Calculated properties

Gd:HfO2 in the antipolar Pbca phase, 6.25 cation% Gd, with compensating V_O on 1.56% of O sites, in-plane lattice fixed to the polar phase's (111) plane at -3% biaxial strain, most stable orientation of this phase, one Hf30Gd2O63 special quasirandom structure
functional: r²SCAN+rVV10
mean q_B(Gd): 2.20 e
mean q_B(Hf): 2.72 e
mean q_B(O): -1.36 e